First-principles data

crystal & space group & theory & interband ε2 (3 eV) & interband ε2 (5 eV) \\
\hline
Al₃Hf₂Mg & P6₃/mmc & DFT-r2SCAN & 17 & 10 \\
ZnPt₃Y₂ & Fmmm & DFT-r2SCAN & 14 & 6.5 \\